Simulation summary

cubic GaSb, interstitial Co atom (Co$_{i}$)
functional: r²SCAN+rVV10 with HSE06 band edges
remark: further charges may be stable
unpaired electron count at charge +1: 2